Within an optimally tuned hybrid with spin-orbit coupling, LuCuO2 (Pnma) is found to have a theoretical band-gap energy of 4.07 eV.